Crystal & Space group & Case & Method & Remark & Substitutional energy [eV] \\
\hline
Bi$_{2}$VAsO$_{8}$ & C2 & bismuth-site cadmium (Cd$_{Bi}$) (site 2 of 2), 1 in every 4 substituted & GGA-PBEsol & doubtful: it includes the strain energy of another functional's geometry & 1.97 \\
InGaSe$_{2}$ & - & indium-site lead (Pb$_{In}$) in a sheet, 1 in every 8 substituted & r²SCAN+rVV10 & doubtful: it includes the strain energy of another functional's geometry & 1.40 \\
Ag & Fm-3m & Mn substituting for Ag, 1 in 27 & PET-OMat-S (machine-learned potential) & - & 0.56 \\
Ni2B & I4/mcm & O substituting for B, 1 in 8 & GGA-PBE & doubtful: it includes the strain energy of another functional's geometry & 1.57 \\
ScTlS$_{2}$ & P6$_{3}$/mmc & thallium-site calcium (Ca$_{Tl}$), 1 in every 8 substituted & GGA-PBEsol & - & -2.05 \\
TaMoCo$_{4}$ & F$\bar{4}$3m & cobalt-site ruthenium (Ru$_{Co}$), 1 in every 16 substituted & GGA-PBE & doubtful: it includes the strain energy of another functional's geometry & 0.23 \\
Zn6S5Se & P3m1 & Cl substituting for S (site 3 of 5), 1 in 20 & PET-MAD-S 1.6+D3(BJ) (machine-learned potential) & - & 0.58 \\
HfSeS & P3m1 & hafnium-site aluminum (Al$_{Hf}$) (site 1 of 2), 1 in every 8 substituted & r²SCAN+D3(BJ) & - & 3.26 \\
rhombohedral Sb & - & substitutional germanium (Ge$_{Sb}$), 1 in every 32 substituted & rSCAN & doubtful: it includes the strain energy of another functional's geometry & 0.28 \\
AlNbO$_{4}$ & Cmmm & oxygen-site arsenic (As$_{O}$) (next to 1 Al and 2 Nb), 1 in every 16 substituted & GGA-PBE & doubtful: it includes the strain energy of another functional's geometry & 7.75 \\
K2NiF4-type Rb2MgF4 & I4/mmm & Au substituting for Mg, 1 in 5 & RPBE & doubtful: it includes the strain energy of another functional's geometry & 8.19 \\
CaMgC2N4 & C2/m & Na substituting for Ca, 1 in 4 & MACE-MPA-0 (machine-learned potential) & - & 2.46 \\
HfNbC$_{2}$ & P4/mmm & hafnium-site yttrium (Y$_{Hf}$), 1 in every 8 substituted & PET-OMAD-S (machine-learned potential) & - & 1.80 \\
LiInO2 & R-3m & As substituting for O, 1 in 14 & SevenNet-l3i5+D3(BJ) (machine-learned potential) & - & 4.47 \\
zinc-blende GaN & F$\bar{4}$3m & nitrogen-site carbon (C$_{N}$), 1 in every 16 substituted & r²SCAN & - & 3.61 \\
HfZrTiN$_{3}$ & P3m1 & zirconium-site bismuth (Bi$_{Zr}$), 1 in every 4 substituted & PET-OMat-S (machine-learned potential) & - & 7.23 \\